First-principles data

| formula | space group | system | functional | remark | result |
|---|---|---|---|---|---|
| alpha-alumina | R-3c, no. 167 | Mg_Al-Y_Al pair, charge 0, spin 1/2, about C1 symmetry | DD-PBE0 on HSE06 geometries | - | net spin on all the Al atoms -0.02 electrons; net spin on all the Mg atoms 0.00 electrons; net spin on all the O atoms 1.01 electrons; net spin on all the Y atoms 0.01 electrons |
| wurtzite AlN | P63mc | Li on Al's site next to interstitial H, charge +1, spin 1, about Cs symmetry | PBEsol on HSE06 geometries | the ground state is unsure | net spin on all the Al atoms 0.04 electrons; net spin on all the H atoms 0.01 electrons; net spin on all the Li atoms 0.07 electrons; net spin on all the N atoms 1.89 electrons |